First-principles data

Mg at the coincidence interface of Cu(111) with O-terminated α-quartz SiO2(0001), substituting for Cu on the interface plane, one solute atom per 0.66 nm², matched at 4:1 surface cells, rotated by 0°, SiO2 strained by 2.8% and 2.8% by r2SCAN (remark: not checked against measurements; an idealized interface, with no sites tried inside the SiO2; the solute relaxes over 1 Å off that site) → dopant or impurity segregation energy, bulk Cu substitutional site as zero (negative if trapped) -1.53 eV
Cu (fcc) sigma-9 (221)[1-10] symmetric tilt boundary containing Mo, replacing Cu at the most compressed boundary site, coverage of one solute atom per 0.77 nm² by r2SCAN (remark: this method missed its lab check) → dopant or impurity segregation energy, bulk Cu substitutional site as zero (negative if trapped) -0.10 eV
Ag-segregated Cu(001)/TiN(001) coincidence interface, solute at the most compressed of the Cu sites, 0.83 nm² of interface per solute, matching 13:9 surface unit cells, rotated 33.7°, TiN at 1.5% and 1.5% strain by r2SCAN (remark: not checked against measurements; an idealized interface, with no sites tried inside the TiN) → dopant or impurity segregation energy, bulk Cu substitutional site as zero (negative if trapped) -0.10 eV
S at the coincidence boundary between Cu (111) and Ru (0001), replacing copper 0.6 Å away from the interface, one solute atom every 0.72 nm², ruthenium strained -2.7% and -2.7% to fit a 13:12 ratio of surface cells at 16.1° rotation by r2SCAN (remark: not checked against measurements; an idealized interface, with no sites tried inside the Ru) → dopant or impurity segregation energy, bulk Cu substitutional site as zero (negative if trapped) -0.55 eV
Al at the coincidence interface of Cu(111) with Ta-terminated rock-salt TaN(111), substituting for Cu 1.1 Å from the interface plane, one solute atom per 0.72 nm², matched at 13:9 surface cells, rotated by 13.9°, TaN strained by -2.3% and -2.3% by r2SCAN (remark: not checked against measurements; an idealized interface, with no sites tried inside the TaN; the partner has distorted) → dopant or impurity segregation energy, bulk Cu substitutional site as zero (negative if trapped) -0.13 eV
Sn segregated to the coincidence interface between Cu(111) and Al-terminated wurtzite AlN(0001), Γ = 1/0.72 atoms/nm², 13:9 interface supercell, twisted by 13.9°, AlN lattice strained -2.2% and -2.2% by PBEsol (remark: not checked against measurements; an idealized interface, with no sites tried inside the AlN) → ΔE<sub>seg</sub> for the most stable segregation site, bulk Cu substitutional reference (negative = attractive) -0.28 eV
Mn at the coincidence interface of Cu(111) with bcc Ta(110), one solute atom per 0.78 nm², matched at 14:10 surface cells, rotated by 10.2°, Ta strained by 3.1% and -2.7% by PBEsol (remark: not checked against measurements; an idealized interface, with no sites tried inside the Ta) → ΔE<sub>seg</sub> for the most stable segregation site, bulk Cu substitutional reference (negative = attractive) -0.20 eV
Ag at the coincidence interface between Cu(111) and bilayer graphene, substituting on the most compressed Cu site, one solute atom per 0.66 nm², matched at 12:13 surface cells, rotated by 16.1°, graphene strained by -1.5% and -1.5% by r²SCAN+rVV10 (remark: not checked against measurements; an idealized interface, with no sites tried inside the graphene) → dopant or impurity segregation energy, bulk Cu substitutional site as zero (negative if trapped) 0.02 eV
Zr at the coincidence interface of Cu(111) with Ta-terminated trigonal Ta2N(0001), one solute atom per 0.72 nm², matched at 13:9 surface cells, rotated by 13.9°, Ta2N strained by -1.2% and -1.2% by PBEsol (remark: not checked against measurements; an idealized interface, with no sites tried inside the Ta2N) → ΔE<sub>seg</sub> for the most stable segregation site, bulk Cu substitutional reference (negative = attractive) -0.33 eV